DFT results

mBJ gives Mg$_{4}$ZnS$_{5}$ in I-4m2 an average electron effective mass of 0.34 m₀.
MGGAC predicts that Na2LaYSe4 in P2/m (remark: doubtful) has an average electron effective mass of 0.58 m₀.
TM gives Hg$_{3}$S$_{2}$Se in C2/c an average electron effective mass of 0.34 m₀.
LDA gives CaMgW2O8 in I-4 (remark: doubtful) an average electron effective mass of 2.47 m₀.
SG4 predicts that In$_{3}$AlP$_{3}$Sb in R3m has an average electron effective mass of 0.08 m₀.
SCAN+rVV10 predicts that NaKAuAs in Ama2 has an average electron effective mass of 0.35 m₀.
GGA-PBEsol predicts that Au2AlBSe4 in I-4 (remark: doubtful: the gap is so narrow that the bands may be inverted) has an average electron effective mass of 0.05 m₀.
r²SCAN predicts that Ba$_{2}$SrV$_{2}$O$_{8}$ in R-3m has an average electron effective mass of 2.03 m₀.
LDA predicts that BaSrAuP in F-43m has an average electron effective mass of 0.12 m₀.
MS0 gives Cd$_{2}$SiGePAs$_{3}$ in P1 an average electron effective mass of 0.07 m₀.
rSCAN predicts that Al$_{2}$SiTe in I-42d (remark: doubtful) has an average electron effective mass of 0.34 m₀.
r²SCAN predicts that Mg6S2Te3Se in Cm has an average electron effective mass of 0.25 m₀.
HISS gives calcium thioaluminate in I422 an average electron effective mass of 0.65 m₀.
LDA predicts that K2MgZnSTe2 in Cm has an average electron effective mass of 0.20 m₀.
GGA-PBEsol predicts that Cs$_{2}$ZnGeTe$_{4}$ in I-42m has an average electron effective mass of 0.37 m₀.
r2SCAN-L predicts that CsRbSn$_{2}$O$_{3}$ in R-3m has an average electron effective mass of 0.33 m₀.
GGA-PBEsol gives GaAl$_{4}$As$_{4}$Sb in Imm2 an average electron effective mass of 0.12 m₀.
LDA gives BeBiO$_{3}$ in R3 an average electron effective mass of 2.11 m₀.
r²SCAN gives InSbS$_{4}$ in I-4 an average electron effective mass of 0.43 m₀.
GGA-PBEsol predicts that Li$_{2}$InAlSe$_{3}$S in P1 has an average electron effective mass of 0.27 m₀.
r²SCAN predicts that Mo$_{3}$WO$_{12}$ in P1 (remark: doubtful) has an average electron effective mass of 1.01 m₀.
GGA-PBEsol gives SrCaNI in R3m an average electron effective mass of 0.50 m₀.
HSE gives KSrRhF$_{6}$ in P312 (remark: doubtful) an average electron effective mass of 3.93 m₀.
GGA-PBEsol gives Mg2CdZnTeSe3 in Pmm2 an average electron effective mass of 0.13 m₀.
r2SCAN+D4 gives Rb$_{5}$AgO$_{2}$Te in P4/mmm (remark: doubtful) an average electron effective mass of 0.60 m₀.
LDA gives calcium indate in Fd-3m an average electron effective mass of 0.30 m₀.
r²SCAN gives Li2Al2TeSe3 in C2 an average electron effective mass of 0.37 m₀.
LDA gives MgZn4Se4Te in Cm an average electron effective mass of 0.10 m₀.
r²SCAN predicts that Fr$_{6}$S$_{2}$IBr in P-6m2 has an average electron effective mass of 0.32 m₀.
GGA-PBEsol gives FrK2TaO4 in I-42m an average electron effective mass of 0.47 m₀.
r²SCAN gives CsRbLi$_{2}$SnSe$_{4}$ in P2 an average electron effective mass of 0.38 m₀.
r²SCAN gives AcRhH$_{6}$ in R-3m an average electron effective mass of 0.51 m₀.